compound & system & theory & remark & result \\
\hline
MoO$_{2}$(NH$_{2}$)Br(a) + H(a) → MoO$_{2}$(NH$_{2}$)(a) + HBr(a) step on a β-Mo$_{2}$N(001) slab with both Mo and N in the terminating layer & - & r²SCAN+rVV10//rev-vdW-DF2 & this method puts whole depositions too far uphill & ΔE of reaction with adsorbates at infinite separation 2.65 eV \\
tetragonal TiBaO$_{3}$ & Ba-site Zn, under the most favourable growth conditions for the dopant, Δμ_Zn = -2.18 eV and Δμ_Ba = -5.78 eV relative to the elemental phases & r²SCAN with HSE06 band edges + a polaron self-interaction correction & the perfect host is probably unstable at 0 K; not converged with the cell's size; not checked against measurements & formation energy E$_{f}$ of the defect with charge +1 for a Fermi level at the top of the valence band 0.96 eV \\
bare TiN(100) & bis(cyclopentadienyl)dihydridomolybdenum adsorbed on a full inhibitor layer of acetylacetone (enol) (bound by Hacac → C5H7O2* + ½ H2; 3.4 per nm²), less one molecule per cell,, 1.78 nm² cell & r²SCAN+rVV10 & - & closest H···H contact between the adsorbed molecule and the inhibitor layer 2.26 Å; height of the precursor Mo atom above the topmost heavy atom of the undisturbed layer 3.2 Å; net charge of the adsorbed molecule by Bader charge analysis 0.00 e \\
amorphous In$_{2}$O$_{3}$ containing an H_i defect & 180-atom supercell, sample 3, E$_{F}$ at the CBM, referenced to ½H$_{2}$ & r2SCAN & a learned potential made the glass; not checked against measurements; the trap may ionise in a larger cell; includes a lasting rearrangement of the glass & minimum E$_{form}$ over sites (q = -1, hydroxyl next to 2 trapped electrons) -0.27 eV \\
Σ65 (740)[001] symmetric tilt grain boundary in fcc Cu & - & RPBE & not checked against measurements & ideal work of separation 2.01 J/m2 \\
amorphous-phase Si$_{2}$N$_{2}$O & one triplet O2 molecule, in the limiting constriction of one cell, whose centre lies 1.54 Å from the nearest atom of the undistorted network, shortest contact 2.22 Å for O···N & r²SCAN on r²SCAN+rVV10 geometries & not checked against measurements; a learned potential made the glass; the search can miss sites where the gas takes an electron or reacts; for the intact gas, which may also react with the glass; the gas reacts beyond the saddle & percolation barrier for permeation through the glass, measured from the free gas 3.72 eV; overall diffusion barrier along the optimal minimum-energy path (MEP) through the glass, referenced to the lowest-energy site 3.09 eV \\
an S vacancy near the interface of amorphous Al2O3 on monolayer MoS2 & 1.5 Å into the monolayer MoS2 from interface 2, at a site bonded to 3 Mo & HSE06+D3(BJ) & one site in one model & total spin magnetisation in charge state +1 1 μB; d(Mo–Mo), shortest across the vacancy in the +1 charge state 3.19 Å; max. Hirshfeld spin per atom (Mo, q = +1) 0.24 μB \\
the product complex of the gas-phase abstraction MoF6 + SiH3 → MoF5 + SiH3F & doublet & PW6B95-D3(BJ)//ωB97X-D3(BJ) & not checked against measurements & ΔH_298 with respect to the isolated reactants -310.0 kJ/mol \\
clean (0001) surface of ruthenium & surface Ru atom (bonded to 9 Ru, and to Ru of the adsorbate; level with the adsorbate-free surface's top heavy atom) beside intact adsorbed RuCp2, at a coverage of 0.99/nm² & PBEsol ΔSCF on r²SCAN+rVV10 geometries & its lab check passed, but had no case like this; partly dissociated, with a bond stretched by over 18%; at best metastable, as a reacted form is lower & Ru 3d5/2 core-level binding energy (CLBE, Fermi-level reference, aligned to one measured peak) 279.68 eV; Ru 3d5/2 BE shift from the substrate signal -0.31 eV \\
In-substituted wurtzite GaN (33.3% cation-site substitution) & (0001) film, -3% biaxial strain, one Ga$_{32}$In$_{16}$N$_{48}$ SQS & r²SCAN+rVV10 & not checked against measurements & lattice parameter a 3.197 Å; lattice constant c 5.447 Å \\
wurtzite-type GaN with magnesium substituted on 8.33% and silicon on 8.33% of the cation sites & zero pressure, one Ga$_{40}$Mg$_{4}$Si$_{4}$N$_{48}$ SQS & PBEsol & not checked against measurements & square of the thickness-mode electromechanical coupling factor k$_{t}$ 1.7 % \\
bare Ge(100), with buckled dimers (p(2×2)) & Cl atom (bonded to Ge of the surface) of reacted SiCl4 (split into Cl3Si (on Ge) and Cl (on Ge)), coverage 0.78 per nm² & HSE06 ΔSCF on r²SCAN+rVV10 geometries & its lab check passed, but had no case like this; other products may be lower & Cl 2p3/2 XPS peak position on a binding-energy scale zeroed at the adsorbate-free surface's vacuum level and calibrated with one measured line 203.03 eV \\